Computed values

LDA+U predicts that cubic cobalt zinc chromium oxide CoZnCr4O8 (F-43m, No. 216) has a net spin moment of 1.07 μB/atom. PW91 predicts that Cs2CuF6 (Fm-3m) (-4.5% biaxial strain in the (001) plane) has a maximum spin magnetic moment on a single atom of 0.455 μ_B, an energy relative to the unstrained structure of 2.982 meV per atom and an average in-plane stress (tensile positive) of -0.985 GPa. PBEsol predicts that monoclinic lithium niobium gold oxide Li4NbAu3O8 (C2/m, No. 12) has a ΔE_f of -1.26 eV per atom. PBEsol predicts that monoclinic yttrium gallium indium nitride YGaInN3 (Cm, No. 8) has a directionally averaged hole effective mass (harmonic mean) of 1.732 m0.